Computed values

We ran r²SCAN on BaMg2Sb2 [I4/mmm] and found that its C33 is 62.44 GPa, its C44 is 8.79 GPa, its polycrystalline Poisson's ratio ν (Hill average) is 0.300, its vL (polycrystal) is 3.582 km s⁻¹, its S-wave velocity of the polycrystalline material is 1.914 km s⁻¹ and its elastic Debye temperature θD is 202.7 K. When Cu4As [I4/m] is calculated with GGA-PBEsol, the C33 is 184.3 GPa, the C44 is 51.76 GPa, the polycrystalline Poisson's ratio ν (Hill average) is 0.377, the vL (polycrystal) is 4.692 km s⁻¹, the S-wave velocity of the polycrystalline material is 2.084 km s⁻¹ and the elastic Debye temperature θD is 303.3 K. We ran HSE on AgNRuSr2 [P4/mmm] and found that its C33 is 338.8 GPa, its C44 is 22.84 GPa, its polycrystalline Poisson's ratio ν (Hill average) is 0.267, its vL (polycrystal) is 4.473 km s⁻¹, its S-wave velocity of the polycrystalline material is 2.524 km s⁻¹ and its elastic Debye temperature θD is 296.0 K. We ran GGA-PBEsol on Zn2AlBiO6 [R3] and found that its C33 is 251.6 GPa, its C44 is 69.75 GPa, its polycrystalline Poisson's ratio ν (Hill average) is 0.311, its vL (polycrystal) is 6.270 km s⁻¹, its S-wave velocity of the polycrystalline material is 3.286 km s⁻¹ and its elastic Debye temperature θD is 496.5 K.